{"formula": "SbVO4", "sg": "I41md", "xc": "PBE+U", "ΔEf [eV per atom]": -2.23}